When MgMn4S3Se2 (R3m) (on the lattice of MgCd4S3Se2) is calculated with GGA-PBEsol, the shear modulus (VRH average) is 17.75 GPa, the aggregate Young's modulus Y (VRH) is 45.87 GPa, the elastic stiffness coefficient c11 is 63.87 GPa, the elastic stiffness coefficient c12 is 24.77 GPa, the elastic stiffness coefficient c13 is 21.05 GPa and the elastic stiffness coefficient c33 is 69.72 GPa. We ran DFT-LDA on Ag₃SO₄F (P4̄3m) (under biaxial strain of -1.2% in the (001) plane) and found that its volume per atom is 12.9 A^3/atom. When BaSiP₂O₈ (C2/m) (under biaxial strain of -2.4% in the (001) plane) is calculated with HSE, the volume per atom is 12.1 A^3/atom. We ran GGA-PBEsol on TaAs (I4₁md) (under uniaxial strain of -1% in the [100] direction) and found that its volume per atom is 17.0 A^3/atom.